Calculated properties

Task: estimate the r2SCAN+rVV10 shifted to the HSE06 gap result for KB5O7(OH)2·H2O [P21/c].
Answer: lowest photon energy with direct absorption coefficient α_dir ≥ 1 μm⁻¹ 8.53 eV, calculated absorption onset relative to the band gap 0.36 eV, lowest photon energy with direct absorption coefficient α_dir ≥ 10 μm⁻¹ 8.97 eV, α_direct at λ = 589 nm 0.00 per μm and theoretical maximum power conversion efficiency of a 0.5 μm thick solar cell from direct absorption 0.0 %

Task: estimate the r2SCAN shifted to the HSE06 gap result for Pr2SiO4CN2 [P-1, No. 2] (remark: 4f levels left out).
Answer: lowest photon energy with direct absorption coefficient α_dir ≥ 1 μm⁻¹ 5.14 eV, calculated absorption onset relative to the band gap 0.04 eV, lowest photon energy with direct absorption coefficient α_dir ≥ 10 μm⁻¹ 5.44 eV, α_direct at λ = 589 nm 0.00 per μm and theoretical maximum power conversion efficiency of a 0.5 μm thick solar cell from direct absorption 0.0 %